Computed values

Formula & System & Method & Remark & log10(reaction probability per collision from the gas) at 300 °C, site blocking by the layer ignored \\
\hline
Mo(C$_6$H$_6$)$_2$* → Mo(C$_6$H$_6$)* + C$_6$H$_6$* on Mo(321) precovered with 10.8 H atoms/nm² & 1.67 nm² cell & harmonic transition-state theory on r2SCAN+rVV10//rev-vdW-DF2 & the same calculation in rev-vdW-DF2 missed its lab check on clean surfaces' barriers; no saddle, and the path may rise further; may be too fast, as any rise to the separated fragments isn't counted & 0.0 \\